First-principles data

Formula; Space group; System; Theory; Remark; Result
Li2SrNb2O7; I4/mmm; -; DFT-PBEsol; -; average electron effective mass 0.40 m₀
In₃Ga₃P₅As; Cm, no. 8; 1 + 1 superlattice; DFT-PBEsol; -; V/N 23.1 Å³/atom
InGaPAs; Pmm2, no. 25; 1 + 1 superlattice; HSE06@PBE; -; computed energy band gap 0.98 eV
ZrNbCN; Pmm2, no. 25; 2 + 2 superlattice; DFT-PBE; -; "volumetric mass density 7.380 g cm⁻³; ⟨dNN⟩ 2.244 Å; unit-cell parameter a 3.231 Å; cell length b 4.523 Å; lattice constant c 6.472 Å; mean separation ⟨d⟩ between nitrogen and its 6 closest neighbors 2.304 Å"
Ti₂TaNbCu₂Ru₂; Pmm2, no. 25; 2 + 2 superlattice; DFT-r2SCAN; -; V/N 14.9 Å³/atom
In₂SeS; -; atomically thin sheet, two layers, turned 180°, Se over a hollow; DFT (LDA); doubtful; ionization energy 6.20 eV
Ag2TaNbO6; R-3; 1 + 1 superlattice; LAK; doubtful: it includes the strain energy of another functional's geometry; heat of formation -2.24 eV atom⁻¹
KLaHfTiO₆; Pm, no. 6; 1 + 1 superlattice; DFT-PBEsol; -; "mean separation ⟨d⟩ between titanium and its 6 closest neighbors 1.981 Å; mean separation ⟨d⟩ between hafnium and its 6 closest neighbors 2.048 Å"